Simulation summary

Crystal, Case, Functional, Remark, "Number of electrons accepted from the defect by the atoms of the bottom electrode itself, from Bader charge analysis", "Excess Bader electron count due to the defect, summed over the top electrode's own atoms"
orthorhombic (Pca2_1) HfO2(111) ferroelectric capacitor with Ru(0001) electrodes at zero bias, "6 cation planes thick, hcp Ru strained to fit the film, abrupt single-domain model, polarization counted from cubic fluorite, polarized from bottom to top, with one O vacancy just above cation plane 5 from the bottom (by its place in the cubic fluorite), on a site that is fourfold in the bulk, one per 45 Å², neutral cell", r2SCAN+rVV10, not checked against measurements, 0.11, 0.46